DFT results

Ca2 Cl1 Sb1 (space group P3m1)
functional: DFT (LDA)
calculated band gap Eg: 1.23 eV

AlGa3N2P2 (space group Pm)
functional: MACE-MPA-0 (machine-learned potential)
isotropic aggregate VP: 5.755 km s⁻¹
vt (polycrystal): 3.188 km s⁻¹
elastic-constant Debye temperature TD: 424.0 K

Al4 As3 P1 (space group Cm)
functional: r2SCAN+D3(BJ)
volume: 22.0 Å^3/atom

GeC (germanium carbide) (space group P-6m2), two-dimensional crystal, 1-layer slab
functional: HSE06@PBE
calculated band gap Eg: 2.83 eV

TiAs (titanium arsenide) (space group P63/mmc), (11-20) slab, slab thickness = 9.1 Å
functional: DFT (PBE)
surface energy σ: 1.37 J m⁻²

Ge3 N2 O3 (space group Cmcm)
functional: r2SCAN+rVV10
volume: 10.6 Å^3/atom

Sb3Se8 (space group R-3)
functional: PET-OMAD-S (machine-learned potential)
elastic stiffness constant C44: 25.68 GPa
highest Gamma-point phonon wavenumber of the calculated cell: 191.9 cm^-1
VRH Poisson's ratio: 0.340
isotropic aggregate VP: 3.200 km s⁻¹
vt (polycrystal): 1.578 km s⁻¹
elastic-constant Debye temperature TD: 179.6 K

As4 Ga3 In3 Sb2 (space group P1), neutral In on the Ga site (next to 3 As and 1 Sb), cell size N_atoms = 24
functional: DFT (PBEsol)
mean outward displacement of first-shell atoms from the defect site: 0.108 Å
maximum atomic displacement in the host lattice: 0.128 Å

WMoO4 (space group Cmmm), (010) surface, 3.5 Å film
functional: DFT (PBEsol)
⟨dNN⟩: 1.949 Å
z_max − z_min of the slab's atomic positions: 2.709 Å
shortest interatomic distance: 1.908 Å

chalcopyrite MgSiN2 (space group I-42d), neutral N vacancy, 32-atom cell, from the pure elements
functional: DFT (PBEsol)
formation energy E_f: 5.45 eV

La1 O2 Zn1 (space group P4/mmm)
functional: DFT (PBEsol)
calculated band gap Eg: 0.00 eV

C3 Ta1 Zr2 (space group I4/mmm), (001) slab, slab thickness = 6.9 Å
functional: DFT (PBE)
density of states N(E) averaged over approximately EF ± 0.2 eV: 0.282 states/eV per atom